polar orthorhombic (Pca21) Hf0.5Zr0.5O2 with Ba on 6.25% of the cation sites and compensating vacancies on 3.12% of the O sites (lattice-matched to the polar phase's (001) plane under +2% biaxial strain, own minimum-energy orientation, cation disorder from a single Hf15Zr15Ba2O62 SQS) was studied in r²SCAN+rVV10, where its mean Bader charge of Ba equals 1.54 e, its mean Bader charge of Hf equals 2.72 e, its mean Bader charge of Zr equals 2.67 e and its mean Bader charge of O equals -1.35 e.